Compound & Symmetry & System & Theory & Remark & Result \\
\hline
the aqueous reaction HF + GeH(GeH3)(SiH3)2 → GeHF(GeH3)(SiH3) + SiH4 & - & undissociated molecules at 1 mol/L in pure water, no explicit solvent & DLPNO-CCSD(T)/CBS//B3LYP-D4 plus ωB97M-V/SMD solvation & checked against only a few measurements; the continuum hydrates HF too weakly & Gibbs free energy of reaction at 25 °C -16.2 kJ/mol \\
zincblende SiGe & F4̄3m & rhodium-for-silicon substitution, an ordered alloy, in its lowest form at each charge & DD-r2SCAN & not checked against measurements & relaxation volume of the defect with charge +1, electron chemical potential at the VBM -0.9 Å3; trace of the relaxation volume tensor for q = +1, E_F at the CBM -3.6 Å3; strain derivative of the defect formation energy, dE_f/dε, for biaxial tension in the (001) plane, q = +1, E_F at the VBM 7 meV/%; strain derivative of the defect formation energy under uniaxial tension along [110], charge state +1, Fermi level at the VBM 3 meV/% \\